Calculated properties

## delafossite PtCoO2, Be substituting for Pt, 1 in 7
r²SCAN results
DOS near EF (about ±0.4 eV): 0.105 states/eV per atom

## CrIrPt2 in P4/mmm, neutral Ir vacancy, 32-atom cell
GGA-PBEsol results
DOS near EF (about ±0.4 eV): 0.991 states/eV per atom
spin polarization near the Fermi level: 52.21 %
net μ_spin per cell: 17.22 μ_B
maximum local spin moment: 2.423 μ_B

## monoclinic Ba11Sr3 in C2/m
BEEF-vdW results
DOS near EF (about ±0.4 eV): 1.829 states/eV per atom

## orthorhombic ordered W0.5Mo0.5Rh in Pmm2, neutral Mo monovacancy, 32-atom cell
HSE results
DOS near EF (about ±0.4 eV): 0.645 states/eV per atom

## monoclinic LaY5As6 in C2/m, neutral As interstitial, 36-atom cell
HSE results
DOS near EF (about ±0.4 eV): 0.111 states/eV per atom

## tetragonal BaPt2Ga2 in P4/nmm
HSE results
DOS near EF (about ±0.4 eV): 0.434 states/eV per atom

## rhombohedral Ca3PtZn8 in R-3m
BEEF-vdW results
DOS near EF (about ±0.4 eV): 0.433 states/eV per atom

## tetragonal Zr4NiGe in I422, Sn substituting for Ge, 1 in 4
GGA-PBEsol results
DOS near EF (about ±0.4 eV): 1.106 states/eV per atom

## monoclinic GeSiCSn in Pm, neutral Sn monovacancy (site 2 of 2), 32-atom cell
v2-sregTM results
DOS near EF (about ±0.4 eV): 0.228 states/eV per atom

## orthorhombic FeNi5B6 in Amm2
DFT-LDA results
DOS near EF (about ±0.4 eV): 0.384 states/eV per atom
spin polarization near the Fermi level: -10.28 %
maximum local spin moment: 0.932 μ_B

## Mg2Ir5B2Ge in P4/mbm, Sb substituting for Ge, 1 in 4
SCAN+rVV10 results
DOS near EF (about ±0.4 eV): 0.149 states/eV per atom

## cubic MnCo2Sn in Fm-3m, Ni substituting for Co, 1 in 16
r²SCAN results
DOS near EF (about ±0.4 eV): 0.466 states/eV per atom
net μ_spin per cell: 41.93 μ_B
maximum local spin moment: 3.510 μ_B

## orthorhombic MnPt3O6 in Cmmm
GGA-PBEsol results
remark: not the ground state; doubtful: the moment doesn't fit the electron count, so bands are partly filled on this k-mesh
DOS near EF (about ±0.4 eV): 0.250 states/eV per atom
spin polarization near the Fermi level: 2.20 %
maximum local spin moment: 4.192 μ_B

## tetragonal LaYGa2 in P4/mmm
r2SCAN+SOC results
DOS near EF (about ±0.4 eV): 0.503 states/eV per atom

## YB6 in Pm-3m, C substituting for B, 1 in 24
r2SCAN+SOC results
DOS near EF (about ±0.4 eV): 0.123 states/eV per atom

## monoclinic YGe in C2/c, neutral Ge-on-Y antisite, 32-atom cell
HISS results
DOS near EF (about ±0.4 eV): 0.406 states/eV per atom

## orthorhombic CuTiGe in Pnma
vdW-DF3-opt2 results
DOS near EF (about ±0.4 eV): 0.640 states/eV per atom

## rhombohedral LiSr3IrO6 in R-3c, Na substituting for Sr, 1 in 12
r²SCAN results
remark: doubtful: the cells may differ in a second way, such as a distortion that only some of them made, so their differences needn't come from the stated change
DOS near EF (about ±0.4 eV): 0.267 states/eV per atom
spin polarization near the Fermi level: -93.60 %

## Nb4AlC3 in P63/mmc, O substituting for C (site 1 of 2), 4.17% O
r²SCAN results
DOS near EF (about ±0.4 eV): 0.336 states/eV per atom

## tetragonal Ba8LaYO10 in P4
WC results
DOS near EF (about ±0.4 eV): 0.203 states/eV per atom

## NiB in Cmcm
HSE results
DOS near EF (about ±0.4 eV): 0.187 states/eV per atom

## monoclinic MgSc2TaN4 in P2/m, W substituting for Ta, 1 in 4
r²SCAN results
DOS near EF (about ±0.4 eV): 0.167 states/eV per atom

## cubic Ni4CuIn in F-43m, neutral H interstitial defect, 24-atom cell
HSEsol results
remark: not the ground state; doubtful
DOS near EF (about ±0.4 eV): 0.586 states/eV per atom

## orthorhombic ordered Mg2.5Zn0.5Ag in Pbam, Cu substituting for Zn, 1 in 4
HSE results
DOS near EF (about ±0.4 eV): 0.255 states/eV per atom